| formula | symmetry | case | theory | volume per atom [A^3/atom] |
|---|---|---|---|---|
| monoclinic TaWMo₂Se₈ | Cm, No. 8 | +0.75% strain applied along the [010] axis | LDA | 20.0 |